Simulation summary

- perfect crystal of bcc Mo, stretched perpendicular to the (310) plane at 0 K, zero lateral and shear strain, smallest unit cell, which cannot slip, positive values tensile: RPBE normal component of stress at 0% extension -0.2 GPa, normal component of stress at 3% extension 11.3 GPa, normal component of stress at 6% extension 20.4 GPa, normal component of stress at 9% extension 27.4 GPa, normal component of stress at 12% extension 32.4 GPa, normal component of stress at 15% extension 35.3 GPa
- Bi substituting for Cu at the Σ5 (310)[001] symmetric tilt grain boundary in fcc Cu, one Bi atom per 0.20 nm² of boundary, pulled along its normal at 0 K with the lateral lattice held, 40-site bicrystal 3.6 Å across at its narrowest with boundaries 12 Å apart, strain counted from the clean bicrystal's length, tension positive: PBEsol normal component of stress at 18% extension 13.4 GPa, normal component of stress at 18.75% extension 12.2 GPa, normal component of stress at 19.5% extension 12.2 GPa
- interstitial O at the Σ7 (321)[-111] symmetric tilt grain boundary in bcc W, one O per 0.38 nm² of grain boundary, 0 K tensile test along the boundary normal without Poisson contraction, 60-site bicrystal, smallest width 5.5 Å, boundary separation 13 Å, strain referenced to the pristine bicrystal length, tensile positive: RPBE (remark: not fully relaxed) normal component of stress at 12% extension 15.0 GPa